Computed values

Within r2SCAN, Ti2WCu (P4/mmm) (at the lattice parameters of Ti2WAl) is found to have a calculated band gap of 0.00 eV.